{"formula": "Ti4SiCN", "sg": "#36", "xc": "vdW-DF3-opt2", "remark": "doubtful: it includes the strain energy of another functional's geometry", "enthalpy of mixing ΔH_mix from the Cmcm end members Ti4SiN2 and Ti4SiC2 [meV per atom]": -14.37}